formula & space group & theory & result & measured \\
\hline
Fr3NaBr4 & Cmmm & HSE06 & calculated least direct gap 4.66 eV; calculated band gap with spin-orbit coupling 4.29 eV; calculated least direct gap with spin-orbit coupling 4.45 eV & - \\
Sn3Se3S & P2_1/m & HSE06 & calculated least direct gap 0.30 eV; calculated band gap with spin-orbit coupling 0.11 eV; calculated least direct gap with spin-orbit coupling 0.29 eV & - \\
In3UI2Br6 & C2/m & HSE06 & calculated least direct gap 0.57 eV & - \\
Na5SiP3 & P21/c & HSE06 & calculated least direct gap 2.09 eV; calculated band gap with spin-orbit coupling 2.03 eV & - \\
Cs6Cl5F & C2/m & HSE06 & calculated least direct gap 6.26 eV; calculated band gap with spin-orbit coupling 6.23 eV & - \\
RbPb2Nb3O10 & P4/mmm & HSE06 & calculated least direct gap 3.44 eV; calculated band gap with spin-orbit coupling 2.47 eV; calculated least direct gap with spin-orbit coupling 3.44 eV & band gap 2.6 eV \\
Sr2ScSbO6 & C2/m & HSE06 & calculated least direct gap 5.61 eV; calculated band gap with spin-orbit coupling 5.61 eV; calculated least direct gap with spin-orbit coupling 5.61 eV & - \\
1T-titanium(IV) sulfide & P-3m1 & GW (G₀W₀@HSE06) & calculated least direct gap 1.31 eV; quasiparticle weight at valence top 0.75; quasiparticle weight at conduction bottom 0.73 & - \\